{"formula": "HF-adsorbed fluorinated m-ZrO2(-111) (rearranged, with surface F, 6.0 HF/nm²)", "case": "1.33 nm² cell", "xc": "r²SCAN+rVV10", "remark": "a rebuilt layer, which a real surface needn't reach", "number of back bonds broken in the simulation cell": 31}
{"formula": "amorphous In-Ga-Zn oxide (In:Ga:Zn = 2:2:1)", "case": "O atom (bonded to 1 In and 2 Ga at 1.85 to 2.16 Å), defect-free, quenched sample 2", "xc": "HSE06 on r²SCAN geometries", "remark": "such values missed their lab check; a learned potential made the glass", "nuclear quadrupole coupling constant C_Q of ¹⁷O [MHz]": 5.65}
{"formula": "splitting of adsorbed MoF into molybdenum and fluorine adatoms on the (110) face of molybdenum already covered with 8.9 carbon atoms per square nanometer", "case": "1.12 nm² cell", "xc": "RPBE//rev-vdW-DF2", "remark": "the surface itself rearranges; the layer rearranges into a higher form than its reference, and a lower one may exist; the layer has a lower arrangement that the search missed; the barrier may be too high, as the path starts above the reactants' lowest state; may include a further rebuilding of the surface; the barrier may be too low, as DFT didn't follow the whole path", "forward activation barrier from the adsorbed reactant [eV]": 0.96}
{"formula": "Al adatom on a D0_22-structured Al3V(101) slab terminated by Al atoms", "case": "ideal cut, lowest-energy termination", "xc": "RPBE + transition-state theory with r²SCAN vibrations", "remark": "the same calculation in r2SCAN missed its lab check on pure metals' adatoms; this ideal face wouldn't be stable in equilibrium", "base-10 logarithm of the defect diffusion coefficient (cm²/s) parallel to [010] at 300 °C": -8.6}
{"formula": "bare (111)-oriented iridium surface", "case": "surface Ir atom (bonded to 9 Ir, and to O of the adsorbate; 0.1 Å above the adsorbate-free surface's top heavy atom) beside intact adsorbed MoO2Cl2, coverage 0.98 per nm²", "xc": "r²SCAN+rVV10", "remark": "partly dissociated, with a bond stretched by over 18%; at best metastable, as a reacted form is lower", "shortest Ir–Ir bond length [Å]": 2.69, "longest Ir–Ir bond length [Å]": 2.80, "Ir–O bond length to the adsorbate [Å]": 2.06}
{"formula": "the gas-phase dissociative electron attachment e⁻ + Co(CO)(NO)(PF3) → Co(CO)(PF3) + NO⁻", "xc": "PBE0-D3(BJ)//ωB97X-D3(BJ)", "remark": "not checked against measurements; the double hybrid and the other functionals disagree", "thermochemical threshold Eth(0 K) [eV]": 1.81}
{"formula": "Rh self-adatom on Rh(111) with 25 at.% In in the outermost layer", "xc": "transition-state theory on r²SCAN+rVV10 with PBEsol's prefactor", "remark": "not checked against measurements; the slab's magnetism may be an artefact; the added element's arrangement is assumed", "rate constant k_hop(25 °C) per path, easiest direction [s⁻¹]": 19, "rate constant k_hop(100 °C) per path, easiest direction [s⁻¹]": 2900, "rate constant k_hop(250 °C) per path, easiest direction [s⁻¹]": 900000, "rate constant k_hop(400 °C) per path, easiest direction [s⁻¹]": 2.2e+07}
{"formula": "bare (100)-oriented copper surface", "case": "ordered monolayer of the thiol C6H6S (R-SH → RS* + ½ H2, R = phenyl), 4.51 molecules per nm², 2 per cell", "xc": "BEEF-vdW on rev-vdW-DF2 geometries", "remark": "not checked against measurements; without the metal adatoms that real thiolates bind", "average reaction energy per adsorbate (uncoated surface and gas as reference, negative = favourable) [eV]": -1.28}
{"formula": "α-cristobalite SiO2(101) surface with 4.9 single silanol groups per nm²", "case": "band of the bend of OH bonded to Si (mixed with the Si-O stretch of OH bonded to Si; motion of the slab's own bonds; the highest in wavenumber of 3 such; one mode per cell) at the reacting site after the step Hf-O-H* + ZrCl4 → Hf-O-ZrCl3* + HCl (earlier: HfCl4 binds at O-H and loses Cl as HCl, then H2O replaces the grafted group's Cl with OH, releasing HCl (three times)), 1.6 nm² cell", "xc": "DFT (PBEsol)", "remark": "not checked against measurements; the product may have lower forms", "IR intensity per cell with the field normal to the surface [km/mol]": 0.1}
{"formula": "the gas-phase dissociation Mo(NtBu)(NMe2)2⁺ → Mo(NtBu)(NMe2) + NMe2⁺", "xc": "ωB97M-V//ωB97X-D3(BJ)", "remark": "not checked against measurements; a ground state's spin is unsure; the ion is taken intact, though it has a lower isomer", "ΔE_diss(0 K) [eV]": 6.26}
{"formula": "one Zn atom on a free-standing octahedral (1T) ZrS2 monolayer missing one S atom from the upper face and a nearest S atom from the lower face", "case": "where it lands", "xc": "r²SCAN+rVV10", "remark": "this method missed its lab check", "atom-to-midplane distance of the sheet [Å]": 1.50}
{"formula": "substitutional rhodium on an nickel site in a-Ni60Nb40", "case": "mean over sites", "xc": "PBEsol on r²SCAN geometries", "remark": "not checked against measurements; a learned potential made the glass; only 2 sites gave a value; sites were chosen for an easy hop of the host's atom", "dopant–vacancy pair binding energy, adjacent Ni vacancy, positive if attractive [eV]": 0.13, "migration energy for exchange with a neighbouring Ni vacancy [eV]": 0.29}